Simulation summary

compound  space group  system  functional  result
OsSeI  P-3m1, No. 164  non-spin-polarized  optB86b-vdW  D_calc 8.86 g/cm³
TlBiO2  C2/c, No. 15  -  r²SCAN  D_calc 8.43 g/cm³; cohesive energy 3.56 eV per atom